{"formula": "Mo-for-Ni substitution at the (011) twin interface in MnP-type NiSi", "case": "one solute per 0.66 nm² of boundary area", "xc": "GGA-PBEsol", "remark": "not checked against measurements", "segregation energy from a substitutional site in bulk NiSi (negative if bound) (most stable site) [eV]": -0.16}